[hybrid DFT (HSE06)] HfS2I2 [C2/m, No. 12]: theoretical layer band gap = 2.63 eV
[DFT (r2SCAN)] CsCl-type LaAg [Pm-3m], (100) surface, ending in Ag over La: work function = 4.0 eV
[DFT (r2SCAN)] MoC1−xPx (x = 0.267) [P-6m2, No. 187], random mixed crystal: mean nearest neighbour distances (Mo–C) = 2.24 Å, mean nearest neighbour distances (Mo–P) = 2.36 Å
[DFT (r2SCAN)] Cs2NaC6N9(11-20) [P63/m, No. 176], outermost layer N, subsurface half a layer of C4N4, half a layer of C4N4, N and N: surface energy = 0.2 J/m²